RuFeIr3, (001) film, about 10 Å thick (on the ordered crystal's own axes), with Pd for the outermost Ir by GGA-PBEsol -> work function 5.09 eV
Ti₃Se₄ (space group P6₃/m, hexagonal), substitutional N on the Se site (6-fold site), N doping level: 12.5% by HSE -> density of states within about 0.4 eV of the Fermi level 0.404 states/eV per atom
Sn₃FeMn₂ (space group Cmmm, orthorhombic), substitutional Zn on the Sn site (site 1 of 2), 1/18 substitution by r2SCAN+rVV10 -> density of states within about 0.4 eV of the Fermi level 0.530 states/eV per atom, spin polarisation near the Fermi level -14.28 %, net spin moment of the cell 51.6 μB, largest spin moment on one atom 3.512 μB
ZnPd₂Ta (space group P4/mmm, tetragonal), (110) slab, t_film = 6.0 Å by mBEEF -> work function 4.42 eV
Fe₄ZrCaSi₄ (space group P4/mmm, tetragonal), substitutional Ge on the Si site (5-fold site), 1/16 substitution by HLE17 -> density of states within about 0.4 eV of the Fermi level 0.776 states/eV per atom, spin polarisation near the Fermi level -38.83 %, largest spin moment on one atom 2.161 μB
Al₅Ti (space group C2/m, monoclinic), (010) slab, t_film = 12.8 Å by r²SCAN -> work function 3.98 eV
Pd2AgZn (space group Fm-3m) by HSE -> density of states within about 0.4 eV of the Fermi level 0.176 states/eV per atom
NiFeCoO₄ (space group Imma, orthorhombic), neutral missing O atom (next to 2 Co, 1 Fe and 1 Ni), vs. pure elements, 28 atoms/cell by r2SCAN+rVV10 (remark: doubtful: it includes the strain energy of another functional's geometry) -> formation energy 6.20 eV